Simulation summary

## KAg (P4/mmm)
DFT-PBE results
product of resistivity and electron mean free path along the c direction: 58.55 10⁻¹⁶ Ω m²

## InGa4Al3Sb6As2 (Pm, No. 6), neutral vacant Sb site (Va_Sb) (site 4 of 6), 32-atom cell, chemical potentials of the pure elements
DFT-PBEsol results
remark: doubtful
E_f: 2.83 eV

## MnCdV2O7 (C2)
AM05 results
remark: not the ground state
largest on-site spin moment: 4.229 Bohr magnetons

## ordered GaTe0.25Se0.75 (P3m1, No. 156), Cl on the Se site (Cl_Se) (site 2 of 3), on 1 of 12 sublattice sites
r²SCAN+SOC results
remark: doubtful: it includes the strain energy of another functional's geometry
substitution energy: 0.99 eV

## ordered Ta0.5Nb0.5Al3 (Cmmm, No. 65)
AM05 results
density of states within about 0.4 eV of the Fermi energy: 0.170 states/eV per atom

## beta-mercury(II) sulfide, (110) slab, 16.6 Å thick film
DFT-PBEsol results
ionization potential (IP): 5.54 eV
measured: HgS (phase not stated): ionisation energy = 5.9 eV (photoelectric threshold)

## HfTeS2 (P21/m, No. 11)
DFT (LDA) results
calculated energy band gap: 0.00 eV

## Co2NiSi6 (Immm, No. 71), (100) slab, 7.5 Å thick film
PET-MAD-S 1.6 (machine-learned potential) results
E_surf: 1.75 J m⁻²